Computed values

Within GGA-PBEsol, NiB in Cmcm (-1.6% biaxial strain in the (100) plane) is found to have a N(E) within ~0.2 eV of EF of 0.290 states/eV per atom, a Fermi velocity averaged over the Fermi surface of 4.414 10⁵ m/s, a Drude plasma energy ħω_p averaged over directions of 4.709 eV, a ⟨ρλ⟩ (orientational average) of 11.88 10⁻¹⁶ Ω m², a strain energy of 5.193 meV per atom and an average in-plane stress (σxx + σyy)/2 (tensile > 0) of -7.019 GPa.
Within GGA-PBE, AgCu2Al in P-6m2 (on the lattice of AgCu2Sn) is found to have a N(E) within ~0.2 eV of EF of 0.359 states/eV per atom.
Within r²SCAN, A15 Zr3Sn is found to have a N(E) within ~0.2 eV of EF of 1.315 states/eV per atom.
Within GGA-PBEsol, TiTaAl2 in P4/mmm is found to have a N(E) within ~0.2 eV of EF of 0.675 states/eV per atom, a polycrystalline shear modulus in the Voigt-Reuss-Hill approximation of 70.49 GPa, a VRH-averaged elastic modulus E of 181.5 GPa, a single-crystal elastic constant C11 of 288.0 GPa, a single-crystal elastic constant C12 of 52.53 GPa and a single-crystal elastic constant C13 of 98.19 GPa.